[r2SCAN] Sr4InSi [C2/c]: density = 3.56 g/cm³
[r2SCAN] La2MgPt3Al4 [P-4m2]: volume = 20.2 Å³ per atom
[r2SCAN] orthorhombic Rh₃Ba₂ [Fdd2]: plasma frequency = 2.26 eV, rms Fermi velocity = 2.26 ×10⁵ m/s, resistivity times mean free path = 24.4 ×10⁻¹⁶ Ω m², lowest plasma frequency = 1.41 eV, highest plasma frequency = 2.80 eV, resistivity times mean free path along best axis = 17.1 ×10⁻¹⁶ Ω m²
[r2SCAN] monoclinic CuLi₂Cl₄ [C2/m]: electron mass (at 7° from [101]) = 24 m_e, electron mass (along b) = 25 m_e
[r2SCAN] orthorhombic K₂CuSO₄Cl₂ [Pnma]: electron mass (along a) = 5.2 m_e
[r2SCAN] orthorhombic CrMg₂BaN₄ [Pmn2₁]: mean Bader basin volume (Ba) = 23.9 Å³, mean Bader basin volume (Mg) = 5.6 Å³, mean Bader basin volume (Cr) = 7.7 Å³, mean Bader basin volume (N) = 17.8 Å³
[r2SCAN] tetragonal Ga₈FeDy₂ [P4/mmm]: formation energy = -0.45 eV per atom
[r2SCAN+rVV10] tetragonal CmSbSe [P4/nmm]: mean Bader charge (Cm) = 1.66 e, mean Bader charge (Sb) = -0.46 e, mean Bader charge (Se) = -1.20 e